Hg2Te2SeS3 (Cm) by LDA => directional harmonic mean hole mass ⟨1/m<sub>h</sub>*⟩⁻¹ 0.652 m0
Ba<sub>2</sub>TiGeO<sub>6</sub> (#225) by OFR2 (remark: doubtful) => directional harmonic mean hole mass ⟨1/m<sub>h</sub>*⟩⁻¹ 1.114 m0
BaGeF<sub>4</sub> (#38) by r2SCAN (remark: doubtful) => directional harmonic mean hole mass ⟨1/m<sub>h</sub>*⟩⁻¹ 2.268 m0
SrAgPO4 (Cmcm) by WC => directional harmonic mean hole mass ⟨1/m<sub>h</sub>*⟩⁻¹ 1.427 m0
Na<sub>2</sub>LiAgAu<sub>2</sub>C<sub>6</sub> (#5) by PBEsol (remark: doubtful) => directional harmonic mean hole mass ⟨1/m<sub>h</sub>*⟩⁻¹ 1.073 m0
AgAlSiS4 (I-4) by r2SCAN => directional harmonic mean hole mass ⟨1/m<sub>h</sub>*⟩⁻¹ 1.500 m0
Ba<sub>2</sub>YAuO<sub>6</sub> (#225) by LDA (remark: doubtful) => directional harmonic mean hole mass ⟨1/m<sub>h</sub>*⟩⁻¹ 2.487 m0
Al<sub>3</sub>As<sub>2</sub>P (#44) by PBEsol => directional harmonic mean hole mass ⟨1/m<sub>h</sub>*⟩⁻¹ 0.270 m0, G<sub>Hill</sub> 41.87 GPa, polycrystalline Young's modulus (Hill) 106.3 GPa, VRH Poisson's ratio 0.269, H<sub>V</sub> (empirical estimate) 6.322 GPa
RbCdYF<sub>6</sub> (#149) by r²SCAN+D3(BJ)-ATM (remark: doubtful) => directional harmonic mean hole mass ⟨1/m<sub>h</sub>*⟩⁻¹ 8.474 m0
CdInAlTe<sub>4</sub> (#82) by mTASK => directional harmonic mean hole mass ⟨1/m<sub>h</sub>*⟩⁻¹ 0.365 m0
Ba2BrIO (C2/m) by AM05 => directional harmonic mean hole mass ⟨1/m<sub>h</sub>*⟩⁻¹ 6.411 m0
KRbMg<sub>2</sub>Ag<sub>2</sub>Te<sub>4</sub> (#21) by TASK => directional harmonic mean hole mass ⟨1/m<sub>h</sub>*⟩⁻¹ 0.857 m0
AgMgCuSe<sub>2</sub> (#13) by PBEsol => directional harmonic mean hole mass ⟨1/m<sub>h</sub>*⟩⁻¹ 0.484 m0
BaAgAuSiSe<sub>4</sub> (#5) by TM => directional harmonic mean hole mass ⟨1/m<sub>h</sub>*⟩⁻¹ 0.384 m0
CaZn3SeTeS2 (Pmm2) by r2SCAN (remark: doubtful) => directional harmonic mean hole mass ⟨1/m<sub>h</sub>*⟩⁻¹ 0.455 m0
MgBeSi2As4 (I-4) by r2SCAN => directional harmonic mean hole mass ⟨1/m<sub>h</sub>*⟩⁻¹ 0.270 m0, G<sub>Hill</sub> 43.73 GPa, polycrystalline Young's modulus (Hill) 109.6 GPa, C<sub>11</sub> 115.2 GPa, C<sub>12</sub> 50.75 GPa
KInSiGeO<sub>6</sub> (#5) by r²SCAN+D3(BJ) (remark: doubtful) => directional harmonic mean hole mass ⟨1/m<sub>h</sub>*⟩⁻¹ 3.853 m0
CsCaBN<sub>2</sub> (#119) by PBEsol => directional harmonic mean hole mass ⟨1/m<sub>h</sub>*⟩⁻¹ 1.452 m0
KZrAsO<sub>5</sub> (#15) by r²SCAN+D3(BJ)-ATM (remark: doubtful) => directional harmonic mean hole mass ⟨1/m<sub>h</sub>*⟩⁻¹ 0.787 m0
Sr<sub>2</sub>CdO<sub>3</sub> (#71) by PBEsol+U => directional harmonic mean hole mass ⟨1/m<sub>h</sub>*⟩⁻¹ 1.440 m0
ZnTa<sub>2</sub>N<sub>4</sub> (#227) by r²SCAN+D3(BJ)-ATM => directional harmonic mean hole mass ⟨1/m<sub>h</sub>*⟩⁻¹ 0.323 m0
Y<sub>2</sub>S<sub>2</sub>BrI (#25) by HSE06+D3(BJ) (remark: doubtful) => directional harmonic mean hole mass ⟨1/m<sub>h</sub>*⟩⁻¹ 0.565 m0
CsCuSi<sub>2</sub> (#131) by r2SCAN (remark: doubtful) => directional harmonic mean hole mass ⟨1/m<sub>h</sub>*⟩⁻¹ 0.686 m0
BaZnMgTe<sub>3</sub> (#63) by r²SCAN+D3(BJ)-ATM => directional harmonic mean hole mass ⟨1/m<sub>h</sub>*⟩⁻¹ 0.376 m0